DFT results

crystal  space group  system  theory  remark  result
reaction Si(SiH$_3$)Cl$_3$(g) + e⁻ → SiCl$_3$(g) + SiH$_3$⁺(g) + 2e⁻  -  -  CCSD(T)//ωB97X-D3(BJ)  not checked against measurements  thermochemical threshold energy at 0 K 11.42 eV
homogeneous gas-phase silylation step RhH(CO)$_4$ + Si$_2$H$_6$ → Rh(SiH$_3$)(CO)$_4$ + SiH$_4$  -  -  transition-state theory with Eckart tunneling on r²SCAN-D4//ωB97X-D3(BJ)  not checked against measurements  log10 of the rate constant in cm³ molecule⁻¹ s⁻¹ (100 °C, high-pressure limit) -38.5; log10 of the rate constant in cm³ molecule⁻¹ s⁻¹ (200 °C, high-pressure limit) -33.5; log10 of the rate constant in cm³ molecule⁻¹ s⁻¹ (300 °C, high-pressure limit) -30.1; log10 of the rate constant in cm³ molecule⁻¹ s⁻¹ (400 °C, high-pressure limit) -27.8
H interstitial in a metal–insulator–metal stack of amorphous Al$_2$O$_3$ with Ru(0001) electrodes  -  distance to the outermost electrode plane 1.1 Å, interface 1, sheet density 10.5×10¹³ cm⁻²  r²SCAN  one site in one model; only its sign was checked against measurements  shift of the electron barrier (positive if the effective work function rises) 0.00 eV
freestanding nanosheet of polar Pmn2_1-phase HfO$_2$ with (011) faces and 5 cation layers  -  indexed on a 3.4 × 5.1 × 3.8 Å cell, with 1 × (OH⁻ added on the positive face and H⁺ added on the negative face) per 43 Å² cell, faces named by its polarization as cut  r²SCAN+rVV10  not checked against measurements; the film left that phase as it relaxed, and what it became depends on the search  effective coordination number in cation layer 1 (counted from the polarization's positive face) 5.9; effective coordination number in cation layer 2 (counted from the polarization's positive face) 6.9; effective coordination number in cation layer 3 (counted from the polarization's positive face) 6.7; effective coordination number in cation layer 4 (counted from the polarization's positive face) 6.8; effective coordination number in cation layer 5 (counted from the polarization's positive face) 6.3
otherwise H-covered 4H-SiC(0001)  -  reaction SiH2(g) + CH3* → CH2(SiH3)* (insertion in a surface bond) at a surface Si atom, a neighbouring Si bears H, 0.98 nm² cell  HSE06-D3(BJ)//r²SCAN+rVV10  not checked against measurements; a structure isn't fully relaxed  transition-state energy (relative to the separated reactants) 0.43 eV
zinc-blende GaAs  No. 216  C$_\text{As}$  HSE  not checked against measurements  highest stable charge 0.00 e; lowest stable charge -1 e
bulk AlF3  R-3c  etch reaction AlF3(s) + HNMe2(g) → AlF2(NMe2)(g) + HF(g)  r²SCAN+rVV10  -  overall reaction energy per atom removed 4.32 eV
reaction AlH2(Me-amd)* → AlH(Me-amd)* + H* on Al/Ir-terminated IrAl(110)  -  Me-amd: N,N'-dimethylacetamidinate  harmonic transition-state theory on rev-vdW-DF2  this method missed its lab check on barriers; a bond is so stretched that an adsorbate may be little more than its pieces  log10 of the forward rate constant in s⁻¹ (200 °C) 12.1; log10 of the forward rate constant in s⁻¹ (300 °C) 12.3; log10 of the forward rate constant in s⁻¹ (400 °C) 12.5; log10 of the backward rate constant in s⁻¹ (300 °C, per site at unit coverages) 10.3
the aqueous reaction HF + H16OSi10 (SMILES O[SiH]1[SiH]2[SiH2][SiH]3[SiH2][SiH]([SiH2]2)[SiH2][SiH]1[SiH2]3) → H15FOSi10 (SMILES O[Si]1(F)[SiH]2[SiH2][SiH]3[SiH2][SiH]([SiH2]2)[SiH2][SiH]1[SiH2]3) + H2  -  undissociated molecules at 1 mol/L in pure water, no explicit solvent  DLPNO-CCSD(T)/CBS//B3LYP-D4 plus ωB97M-V/SMD solvation  checked against only a few measurements; the continuum hydrates HF too weakly  Gibbs energy of reaction at 25 °C -103.1 kJ/mol
thermal ALD cycle W(CH$_3$)$_6$ → purge → SiH$_3$CH$_3$ → purge for WSi$_2$ on Si-terminated WSi$_2$(112) of the tetragonal phase  -  doses: 10 Pa for 2 s then 100 Pa for 10 s, with 5 s purges  a mean-field microkinetic model on r²SCAN+rVV10//rev-vdW-DF2 (worse than guessing on published processes)  this model missed its lab check; growth from the precursor alone may be false; the model has no sink for the precursor's carbon, so any that stays limits growth; saturation is unsure, as dense layers rebuild the surface; no growth of WSi2, with solid C favoured; that may be false, as this functional puts deposition too far uphill; not yet steady  net Si growth per cycle (200 °C) 0.025 atoms/nm²; net W growth per cycle (200 °C) 0.012 atoms/nm²
a-InGaZnO (In:Ga:Zn = 4:2:3)  -  O atom (bonded to 4 In; 2.74 Å from the defect) at interstitial H (charge -1; as a hydroxyl; nearest metals Zn at 2.5 Å, In at 2.5 Å, In at 2.5 Å, In at 2.7 Å and Zn at 2.9 Å)  LAK on r²SCAN geometries  such values missed their lab check; a learned potential made the glass; it may ionize in a larger cell; metals trap two of the electrons, and in HSE06 such forms are almost never as stable as charge +1  quadrupole coupling C_Q of ¹⁷O -2.08 MHz
gas-phase dissociative electron attachment e⁻ + HfF4(SMe2) → HfF3(SMe2) + F⁻  -  -  PBE0-D3(BJ)//ωB97X-D3(BJ)  not checked against measurements  thermochemical threshold energy at 0 K 3.60 eV